Q: What does B3LYP-D4/C-PCM with 12 explicit outer waters give for aqueous-phase [Sb(NH2OH)(OH)3] (seesaw, singlet, ligand bound by 1 amine N, protonated at O on N; ligand, in any protonation state: hydroxylamine)?
A: The ⟨r(Sb–N_amine)⟩ is 2.685 Å, the ⟨r(Sb–O_OH)⟩ is 2.042 Å, the number of H-bonds donated by the solute to the outer waters is 3 and the number of HOH···solute hydrogen bonds from the outer waters is 5.